Calculated properties

Cd1 Ga4 O8 Zn1 (F-43m), -1.2% biaxial strain parallel to (110) | DFT (PBEsol) | theoretical energy gap: 2.0 eV
Al2 Ga3 In1 N6 (P3m1) | DFT (r2SCAN) | theoretical energy gap: 1.4 eV
Bi2 Cd1 Mg2 (P-3m1) | r²SCAN+D3(BJ) | D(E) averaged from about 0.2 eV below to about 0.2 eV above EF: 0.202 states/eV per atom
W3MoSe7Te (P3m1), +1% uniaxial strain along [1-100] | PBE0@PBE | theoretical min. direct gap: 2.260 eV
Li3As (lithium arsenide) (P6/mmm) | DFT (PBE) | hole conductivity effective mass (directional harmonic mean): 0.583 m0
KO3Br (R3m) | DFT (PBE) | minimum optical phonon frequency ω_min at the Γ point (imaginary modes negative): 73.46 cm⁻¹
Cs1 F6 Rb1 Zr1 (P-3m1) | HSE06@PBE | theoretical energy gap: 9.5 eV
AuAgTe4 (P2/c), +1.5% uniaxial strain along [010] | DFT (r2SCAN) | strain energy per atom: 0.466 meV atom⁻¹ | uniaxial stress σ (positive in tension): 0.337 GPa
Sn2Ge4Se3Te3 (Cm) | DFT (PBEsol) | E_f: -0.2 eV atom⁻¹
Ge1 O8 Si2 W1 (C2/m), uniaxial strain ε = -0.5% along [010] | DFT (PBEsol) | V/N: 9 Å^3/atom
double perovskite LiLa2TaO6, -1% biaxial strain parallel to (001) | DFT (PBEsol) | strain energy per atom: 1.524 meV atom⁻¹ | ⟨σ∥⟩ (tension positive): -1.720 GPa
VSi2 (vanadium disilicide) (I4/mmm) | DFT (PBEsol) | minimum optical phonon frequency ω_min at the Γ point (imaginary modes negative): 307.5 cm⁻¹